Simulation summary

GGA-PBEsol gives cubic CoSi2 (Fm-3m, #225) (cubic fluorite, shear plane (111), shear direction [1-10], all other σij = 0) a true stress in shear at 1.4% strain of 0.84 GPa, a true stress in shear at 3.5% strain of 2.08 GPa, a true stress in shear at 7% strain of 4.01 GPa and a true stress in shear at 10.5% strain of 5.61 GPa.

RPBE gives Os (P63/mmc) (in shear on (0001) along [1-100], other stresses relaxed) a true stress in shear at 12.6% strain of 22.2 GPa, a true stress in shear at 13.1% strain of 22.1 GPa, a true stress in shear at 13.5% strain of 21.8 GPa, a true stress in shear at 14% strain of 21.2 GPa and a true stress in shear at 17.5% strain of 10.0 GPa.

r²SCAN gives PtAl2 (Fm-3m) (fluorite-type structure, in shear on (111) along [11-2], other stresses relaxed) (remark: past the first instability in r2SCAN) a true stress in shear at 17.5% strain of 7.93 GPa, a true stress in shear at 21% strain of 9.03 GPa, a true stress in shear at 24.5% strain of 10.2 GPa, a true stress in shear at 28% strain of 11.3 GPa, a true stress in shear at 31.5% strain of 12.8 GPa and a true stress in shear at 33% strain of 12.9 GPa.

RPBE predicts that cubic VN (Fm-3m, #225) ((001)[110] shear loading, all other σij = 0) (remark: in r2SCAN the structure is unstable, or nearly so, even before it's strained) has a true stress in shear at 38.5% strain of 29.0 GPa and a true stress in shear at 42% strain of 0.93 GPa.

r²SCAN predicts that ZrAl3 (I4/mmm) (D023 structure, in shear on (010) along [100], other stresses relaxed) has a true stress in shear at 21% strain of 17.3 GPa, a true stress in shear at 24.5% strain of 18.0 GPa, a true stress in shear at 28% strain of 18.1 GPa, a true stress in shear at 29.8% strain of 17.8 GPa and a true stress in shear at 31.5% strain of 16.8 GPa.

RPBE gives Al3Sc (Pm-3m) (L12 structure, in shear on (001) along [110], other stresses relaxed) a true stress in shear at 1.4% strain of 0.99 GPa, a true stress in shear at 3.5% strain of 2.41 GPa, a true stress in shear at 7% strain of 4.54 GPa, a true stress in shear at 10.5% strain of 6.50 GPa, a true stress in shear at 14% strain of 8.00 GPa and a true stress in shear at 17.5% strain of 8.73 GPa.

GGA-PBEsol gives hexagonal Re (P6_3/mmc, #194) ((0001)[1-100] shear loading, all other σij = 0) (remark: in r2SCAN the structure is unstable, or nearly so, even before it's strained) a true stress in shear at 1.4% strain of 2.46 GPa, a true stress in shear at 3.5% strain of 6.07 GPa, a true stress in shear at 5.2% strain of 8.93 GPa, a true stress in shear at 6.1% strain of 10.2 GPa, a true stress in shear at 7% strain of 11.0 GPa and a true stress in shear at 8.3% strain of 11.7 GPa.

RPBE gives cubic SiC (F-43m, #216) ((001)[100] shear loading, all other σij = 0) (remark: past the peak, where the crystal may have given way) a true stress in shear at 36.8% strain of 26.9 GPa.

RPBE predicts that cubic BaF2 (Fm-3m, #225) (cubic fluorite, shear plane (111), shear direction [11-2], all other σij = 0) (remark: past the first instability in r2SCAN) has a true stress in shear at 28% strain of 4.82 GPa, a true stress in shear at 28.9% strain of 4.76 GPa, a true stress in shear at 29.8% strain of 4.55 GPa and a true stress in shear at 31.5% strain of 3.99 GPa.

RPBE predicts that cubic NbN (Fm-3m, #225) ((110)[001] shear loading, all other σij = 0) (remark: in r2SCAN the structure is unstable, or nearly so, even before it's strained) has a true stress in shear at 17.5% strain of 10.4 GPa, a true stress in shear at 21% strain of 12.5 GPa, a true stress in shear at 24.5% strain of 15.8 GPa, a true stress in shear at 28% strain of 19.9 GPa, a true stress in shear at 31.5% strain of 25.2 GPa and a true stress in shear at 35% strain of 31.3 GPa.

rev-vdW-DF2 predicts that trigonal HfS2 (P-3m1, #164) (1T phase, slip plane (0001), shear direction [2-1-10], remaining stresses relaxed to zero) (remark: the indices depend on the axes' setting, which may be turned 180° about c from the usual one) has a true stress in shear at 1.4% strain of 0.15 GPa, a true stress in shear at 3.5% strain of 0.34 GPa, a true stress in shear at 5.2% strain of 0.46 GPa, a true stress in shear at 6.1% strain of 0.50 GPa, a true stress in shear at 7% strain of 0.53 GPa and a true stress in shear at 8.7% strain of 0.55 GPa.

GGA-PBEsol gives hexagonal CdSe (P6_3mc, #186) (wurtzite-type, sheared along [1-100] on (0001) with the remaining stresses relaxed to zero) a true stress in shear at 1.4% strain of 0.18 GPa, a true stress in shear at 3.5% strain of 0.45 GPa, a true stress in shear at 7% strain of 0.88 GPa, a true stress in shear at 10.5% strain of 1.28 GPa, a true stress in shear at 14% strain of 1.62 GPa and a true stress in shear at 17.5% strain of 1.89 GPa.

r²SCAN gives cubic InAs (F-43m, #216) (relaxed (111)[11-2] shear, constant hydrostatic P = 4 GPa, stress and strain measured from the pressurized state) a true stress in shear at 21% strain of 2.75 GPa, a true stress in shear at 24.5% strain of 2.92 GPa, a true stress in shear at 28% strain of 3.04 GPa, a true stress in shear at 31.5% strain of 3.07 GPa, a true stress in shear at 35% strain of 3.01 GPa and a true stress in shear at 38.5% strain of 2.89 GPa.

r²SCAN predicts that hexagonal Ti2AlC (P6_3/mmc, #194) (MAX phase, relaxed shear along [-12-10] on (10-10)) has a true stress in shear at 21% strain of 19.8 GPa, a true stress in shear at 22.8% strain of 19.2 GPa and a true stress in shear at 24.5% strain of 17.7 GPa.

r²SCAN gives cubic Mo3Si (Pm-3n, #223) (Cr3Si prototype, fully relaxed shear in the (011)[100] slip system) (remark: past the first instability in r2SCAN) a true stress in shear at 28% strain of 24.1 GPa, a true stress in shear at 29.7% strain of 24.2 GPa, a true stress in shear at 31.5% strain of 24.1 GPa and a true stress in shear at 35% strain of 23.0 GPa.

r²SCAN predicts that AlN (F-43m) (in shear on (111) along [-1-12], other stresses relaxed) (remark: past the first instability in r2SCAN) has a true stress in shear at 21% strain of 27.0 GPa, a true stress in shear at 24.5% strain of 31.1 GPa, a true stress in shear at 28% strain of 34.4 GPa, a true stress in shear at 31.5% strain of 36.6 GPa, a true stress in shear at 35% strain of 37.4 GPa and a true stress in shear at 38.5% strain of 36.8 GPa.

r²SCAN predicts that cubic RhSi (P2_13, #198) (B20 structure, (001)[110] shear, other stresses relaxed) has a true stress in shear at 1.4% strain of 1.44 GPa, a true stress in shear at 3.5% strain of 3.57 GPa, a true stress in shear at 7% strain of 6.99 GPa, a true stress in shear at 10.5% strain of 10.1 GPa, a true stress in shear at 14% strain of 12.7 GPa and a true stress in shear at 17.5% strain of 14.8 GPa.

RPBE predicts that cubic BAs (F-43m, #216) (relaxed (111)[11-2] shear, constant hydrostatic P = 4 GPa, stress and strain measured from the pressurized state) has a true stress in shear at 21% strain of 15.8 GPa, a true stress in shear at 24.5% strain of 16.7 GPa, a true stress in shear at 28% strain of 17.5 GPa, a true stress in shear at 31.5% strain of 17.8 GPa, a true stress in shear at 35% strain of 18.3 GPa and a true stress in shear at 38.5% strain of 18.4 GPa.

GGA-PBEsol predicts that hexagonal Be (P6_3/mmc, #194) ((0001)[2-1-10] shear loading, all other σij = 0) has a true stress in shear at 1.4% strain of 2.34 GPa, a true stress in shear at 3.5% strain of 5.78 GPa, a true stress in shear at 7% strain of 11.1 GPa, a true stress in shear at 10.5% strain of 15.4 GPa, a true stress in shear at 14% strain of 18.5 GPa and a true stress in shear at 15.8% strain of 19.3 GPa.

GGA-PBEsol predicts that tetragonal NbAl3 (I4/mmm, #139) (D022 structure, shear on the (010) plane in the [100] direction, remaining stresses relaxed to zero) has a true stress in shear at 21% strain of 23.5 GPa, a true stress in shear at 24.5% strain of 24.9 GPa, a true stress in shear at 26% strain of 25.0 GPa, a true stress in shear at 28% strain of 24.8 GPa and a true stress in shear at 31.5% strain of 22.9 GPa.

RPBE gives tetragonal TaAl3 (I4/mmm, #139) (D022 structure, shear on the (001) plane in the [010] direction, remaining stresses relaxed to zero) (remark: past the first instability in r2SCAN) a true stress in shear at 24.5% strain of 15.6 GPa, a true stress in shear at 28% strain of 16.0 GPa and a true stress in shear at 31.5% strain of 15.9 GPa.

r²SCAN predicts that cubic CaO (Fm-3m, #225) ((110)[1-10] shear loading, all other σij = 0) has a true stress in shear at 1.4% strain of 1.20 GPa, a true stress in shear at 3.5% strain of 2.96 GPa, a true stress in shear at 7% strain of 5.69 GPa and a true stress in shear at 10.5% strain of 8.04 GPa.

GGA-PBEsol predicts that orthorhombic Ni2Si (Pnma, #62) (structure type Co2Si, b < a < c, shear plane (010), shear direction [001], all other σij = 0) has a true stress in shear at 19.8% strain of 6.20 GPa, a true stress in shear at 21% strain of 6.19 GPa, a true stress in shear at 22.8% strain of 6.03 GPa and a true stress in shear at 24.5% strain of 5.73 GPa.

GGA-PBEsol predicts that hexagonal V2AlC (P6_3/mmc, #194) (MAX phase, relaxed shear along [1-100] on (0001)) has a true stress in shear at 1.4% strain of 2.23 GPa, a true stress in shear at 3.5% strain of 5.49 GPa, a true stress in shear at 7% strain of 10.3 GPa, a true stress in shear at 8.8% strain of 12.1 GPa, a true stress in shear at 10.5% strain of 13.5 GPa and a true stress in shear at 11.8% strain of 13.9 GPa.